Computed values

Compound, Space group, Theory, Lowest zone-centre optic mode frequency (negative when imaginary) [cm⁻¹]
KNaPdSe2, Cmc2_1, DFT-PBEsol, 37.33
CrRh2, I41/amd, PET-OMat-S (machine-learned potential), 89.77
CsHg2InSe4, I222, DFT-PBEsol, 21.97
Y3ScAl4, P4/mmm, PET-OMat-S (machine-learned potential), 86.25
Co2Pt3, I4/mmm, MEAM (force field), 81.36
La2NiSb, Pnma, DFT-PBEsol, 47.86
Y4NbN5, I4, DFT-PBEsol, 135.5
FeCoPt4Ni4, P4mm, DFT-PBEsol, 48.40
BaSrPt2Ga2, P-3m1, PET-OMAD-S (machine-learned potential), 46.19
TaNbMo2, P4/mmm, PET-MAD-S 1.6 (machine-learned potential), 109.3
FeIr2Rh, I-4m2, PET-OMat-S (machine-learned potential), 134.2
Ru2NiGeSi2, P4/mmm, MACE-MPA-0 (machine-learned potential), 68.11
CaPdPtGe2, I-4m2, SevenNet-0 (machine-learned potential), -29.11
HfCu2Si2, I4/mmm, DFT-PBEsol, 136.9
Fe4PtNi, Pmmm, DFT-PBEsol, 92.33
Ru3PtGeSi3, P4mm, DFT-PBEsol, 61.87